First-principles data

Fm-3m Mg2Sn(110) on F-43m GaAs(110); r2SCAN+rVV10; work of interfacial separation 0.859 J/m^2; d_min (film–substrate) 2.60 Å; interface dipole (ID) -0.806 eV
Pm-3m TiRu(100) on Pbam Bi2Al4O9(010); r2SCAN+rVV10 (remark: this method failed a lab check: work of separation); work of interfacial separation 3.02 J/m^2
trigonal MgCl2 (0001) on top of rhombohedral Ca2Pt3O8 (0001); r2SCAN+rVV10; work of interfacial separation 0.289 J/m^2; d_min (film–substrate) 3.17 Å; interface dipole (ID) 0.0288 eV
Fm-3m Al(100) on P4/mmm MnPd(001); r2SCAN+rVV10; work of interfacial separation 4.45 J/m^2; d_min (film–substrate) 2.61 Å; Φ(Al) − Φ(MnPd) -0.322 eV